According to optB86b-vdW, B2 ScAg (space group Pm-3m) (remark: without LO-TO splitting) has an ω<sub>max</sub>(Γ) of 166 cm⁻¹.

At the PBEsol level, Nowotny–Juza lithium zinc arsenide (at 8 GPa) (remark: without LO-TO splitting) shows an ω<sub>max</sub>(Γ) of 394 cm⁻¹.

According to MACE-MPA-0 (machine-learned potential), CoAgAl3 (space group P3m1) (remark: without LO-TO splitting) has an ω<sub>max</sub>(Γ) of 360 cm⁻¹.

At the PBEsol level, As2 B1 Ga1 (space group P-4m2) (biaxial ε<sub>∥</sub> = -2%, (001) plane) (remark: without LO-TO splitting) shows an ω<sub>max</sub>(Γ) of 618 cm⁻¹.

At the MACE-MPA-0 (machine-learned potential) level, intermetallic NiCu<sub>2</sub>Al (space group F-43m) (remark: without LO-TO splitting) shows an ω<sub>max</sub>(Γ) of 292 cm⁻¹.

According to PBEsol, TaNbC<sub>2</sub> (tantalum niobium carbide) (space group P-3m1) (remark: without LO-TO splitting) has an ω<sub>max</sub>(Γ) of 622 cm⁻¹.

At the PBEsol level, wurtzite magnesium selenide (remark: without LO-TO splitting) shows an ω<sub>max</sub>(Γ) of 289 cm⁻¹.

At the PBEsol level, CaF2-type cobalt disilicide (uniaxial [110] strain of +2%, laterally clamped) (remark: without LO-TO splitting) shows an ω<sub>max</sub>(Γ) of 336 cm⁻¹.